At the DFT-PBEsol level, Ca2CuGe (space group Amm2) shows an average DOS within approximately ±0.4 eV of the Fermi level of 0.573 states/eV per atom.